Simulation summary

crystal  space group  system  functional  result  experiment
monoclinic CoNi7Si2Ge2  Pm  -  r²SCAN  unit cell dimension a 5.062 Å; length of lattice vector b 3.701 Å; c lattice constant 7.104 Å; ρ_calc 8.376 g/cm3; ⟨d_NN⟩ 2.319 Å; lattice parameter β (conventional cell) 90.39 °  -
51R-SiC  R3m  +2.4% strain applied along the [0001] axis  r²SCAN  unit cell dimension a 3.073 Å; c lattice constant 131.5 Å; ρ_calc 3.159 g/cm3; ⟨d_NN⟩ 1.890 Å; shortest center-to-vertex distance in the Si coordination polyhedron 1.889 Å; d_max from Si to its first coordination shell 1.930 Å  unstrained SiC (51R, R3m): a = 3.073, c = 128.18 Å, density = 3.218 g/cm³ (300 K)